{"formula": "NaAlSi", "sg": "P4/nmm", "case": "+1% biaxial strain in the (001) plane", "xc": "PBEsol", "strain perpendicular to the (001) plane [%]": -0.586}